Computed values

Within ωB97X-D3(BJ), gaseous Ru(allyl)I(CO)3⁺ (doublet, cation of: (allyl)tricarbonyliodoruthenium) is found to have a Hirshfeld spin population on the allyl ligand of 0.08, a Hirshfeld spin population on the I atom of 0.59, a lowest spin population on any one carbonyl ligand from Hirshfeld analysis of -0.01 and a highest Hirshfeld spin density on any one CO ligand of 0.03.